DFT results

The (0001) surface of VMo6 (R-3m) (18.8 Å film) was studied in SCAN+rVV10 (remark: doubtful: it includes the strain energy of another functional's geometry), where its γ_surf equals 3.45 J m⁻².
A (110)-oriented surface of Ba2LuWO6 (Fm-3m) (slab thickness = 5.9 Å) was studied in HSE06 (remark: doubtful: it includes the strain energy of another functional's geometry), where its γ_surf equals 1.07 J m⁻².